First-principles data

Task: estimate the PBE0@PBE result for MoTa2O8 in #35 (+2.4% equibiaxial strain in (100), other strain components zero).
Answer: calculated minimum direct band gap 3.811 eV

Task: estimate the r²SCAN result for Hf2AgCuK2Se6 in #38 (at the lattice parameters of K2CuAgHf2S6).
Answer: calculated minimum direct band gap 0.456 eV